Computed values

According to HSE06 hybrid DFT, a substitutional Fe impurity at the Ga site complexed with a substitutional Ca impurity at the Ga site in GaN (charge +1, spin 5/2, about Cs symmetry, nucleus: Ga with 4 N at 1.94 to 1.97 Å, 3.17 Å from the atom with the most spin, mean of 2 alike) (remark: the ground state is unsure; the isotropic part lacks core polarization) has a smallest-magnitude principal value of the ⁶⁹Ga hyperfine tensor of 7.13 MHz, an intermediate-magnitude principal value of the ⁶⁹Ga hyperfine tensor of 7.78 MHz and a largest-magnitude principal value of the ⁶⁹Ga hyperfine tensor of 10.3 MHz.